First-principles data

According to PET-MAD-S 1.6 (machine-learned potential), trigonal InGaAlP3 [P3m1] has a ΔHf of -0.51 eV/atom. According to PW91, HfNbN2 [P4/mmm] (remark: doubtful: it includes the strain energy of another functional's geometry) has a ΔHf of -1.57 eV/atom. According to PET-OMat-S (machine-learned potential), cubic RuMo [Pm-3m] has a ΔHf of 0.34 eV/atom. At the DFT-LDA level, monoclinic In2NAs [Pm] (remark: doubtful: it includes the strain energy of another functional's geometry) shows a ΔHf of 0.01 eV/atom.